When an O atom (bonded to 2 In, 1 Ga and 1 Zn at 1.98 to 2.18 Å) in amorphous 5:1:3 indium-gallium-zinc oxide (defect-free, quenched sample 3) is calculated with LAK on r2SCAN geometries (remark: such values missed their lab check; a learned potential made the glass), the quadrupole coupling C_Q of ¹⁷O is 1.65 MHz. When a stack of two identically oriented BN monolayers gliding from the Ab Bc to the Ab Ca arrangement (under a vertical pressure of 0.5 GPa, sites lettered from the bottom, anions in capitals) is calculated with optB86b-vdW (remark: not checked against measurements; sensitive to the choice of valence shells), the sliding barrier is 5.07 meV per unit cell, the sliding barrier per area is 0.928 meV/Å² and the peak interlayer shear stress is 319 MPa. We ran optB88-vdW//rev-vdW-DF2 on cleavage of iodine from surface-bound SiBrI₂, with SiBrI and I both staying adsorbed, on tetragonal MoSi₂(112) terminated by silicon (remark: not checked against measurements) and found that its reaction energy (each species adsorbed separately) is -0.40 eV. We ran DD-r2SCAN on As on Si's site next to a vacancy of Si in diamond cubic Si (Fd-3m) (net spin 0 μB at charge +1 and 1 μB at charge 0) and found that its mass-weighted displacement ΔQ between the charge states (+1/0) is 3.72 amu^½ Å and its largest displacement of an atom between the charge states (+1/0) is 0.36 Å. We ran rev-vdW-DF2 on the band of the Si-N stretch of NH2 bonded to Hf and Si (mixed with the motion of the slab's own bonds; one mode per cell) at the reacting site after the step N-H* + Hf(NMe2)4 → N-Hf(NMe2)3* + HNMe2 on β-Si₃N₄(0001) with surface densities of 6.0 nm⁻² for NH₂ and 6.0 nm⁻² for NH (1.5 nm² cell) (remark: not checked against measurements; the product may have lower forms) and found that its infrared intensity (per cell, field normal to the surface) is 48 km/mol. When the aqueous cleavage of the Si-As bond of Si(OH)3-AsH2 (a cluster model of arsenic-doped silicon) by water (3 further explicit waters, in pure water, associative path) is calculated with PBE0-D3(BJ)/SMD//B3LYP-D4 (remark: this method missed its lab check), the Gibbs energy barrier at 25 °C (largest rise from the reactants or any minimum reached first) is 73.9 kJ/mol and the log10 of the Eyring rate per bond in s⁻¹ (25 °C, in pure water) is -0.1. When the Si vacancy on the Nb/Si-terminated (112̄0) surface of C40 NbSi₂ (ideal cut, lowest-energy termination) is calculated with PBEsol + transition-state theory with r2SCAN vibrations (remark: the same calculation in r2SCAN missed its lab check on pure metals' adatoms; its lowest form is Si vacancy plus Si on Nb's site plus Nb on Si's site; this ideal face wouldn't be stable in equilibrium), the log10 of the defect's own diffusion coefficient in cm²/s at 300 °C (along [001]) is -17.8, the log10 of the surface mass-transport diffusivity δD in cm³/s at 100 °C (along [001], stoichiometric crystal) is -52.4, the log10 of the surface mass-transport diffusivity δD in cm³/s at 300 °C (along [001], stoichiometric crystal) is -36.9 and the log10 of the surface mass-transport diffusivity δD in cm³/s at 400 °C (along [001], stoichiometric crystal) is -32.6. We ran transition-state theory on rev-vdW-DF2//r2SCAN+rVV10 on the reaction MoF6 → MoF5* + F* at a full inhibitor layer of acetylacetone (enol) (bound by Hacac → C5H7O2* + ½ H2; 2.7 per nm²), less one molecule per cell, on bare tungsten(110) (1.48 nm² cell, gas at 10 Pa) (remark: not checked against measurements; from a constrained structure, not a true saddle; with estimated vibrations) and found that its log10 of the net rate per site in s⁻¹, ignoring competing reactions (250 °C) is 4.2, its log10 of the net rate per site in s⁻¹, ignoring competing reactions (400 °C) is 4.1 and its log10 of the net rate per site in s⁻¹, ignoring competing reactions (550 °C) is 4.0.